Calculated properties

With r2SCAN meta-GGA, we obtain for monoclinic ordered Cd0.2Zn0.8Se0.2S0.6Te0.2 (C2) a hole mass (harmonic mean over directions) of 0.504 m_e and an energy of mixing from CdZn4Se4Te and CdZn4S4Te in the Imm2 structure of 4.999 meV/atom. With DFT (PBEsol), we obtain for orthorhombic AgAlSTe (I212121) a hole mass (harmonic mean over directions) of 0.475 m_e and a highest zone-centre vibration of the computed cell of 403.6 cm⁻¹. Calculations on orthorhombic ordered Ba0.5Sr0.5SnO2 (Pmm2) with MS0 yield a hole mass (harmonic mean over directions) of 1.550 m_e and an energy of mixing from SrSnO2 and BaSnO2 in the Pmmn structure of 14.00 meV/atom. Calculations on triclinic Zn3AsPO8 (P1) with vdW-DF-cx yield a hole mass (harmonic mean over directions) of 2.224 m_e. With DFT (PBEsol), we obtain for CsKH2Br4 (I422) (remark: doubtful) a hole mass (harmonic mean over directions) of 1.039 m_e. With r2SCAN meta-GGA, we obtain for orthorhombic ordered In0.4Ga0.6P0.2As0.8 (Imm2) a hole mass (harmonic mean over directions) of 0.103 m_e. With r2SCAN+D4, we obtain for an atomically thin sheet of rhombohedral SbSeCl (R-3m) (5 layers) a hole mass (harmonic mean over directions) of 1.437 m_e. Calculations on monoclinic ordered HfS1.5Se0.5 (P21/m) with r2SCAN+rVV10 yield a hole mass (harmonic mean over directions) of 0.332 m_e.